Computed values

[r2SCAN+rVV10] bare CoSi2(111), ending in a Si-Co-Si trilayer, O atom (bonded to S) of intact adsorbed SOCl2, coverage 0.91 per nm² (remark: at best metastable, as a reacted form is lower): bonded O–S distance = 1.44 Å, vertical offset Δz from the highest non-H atom of the pre-adsorption surface = 2.5 Å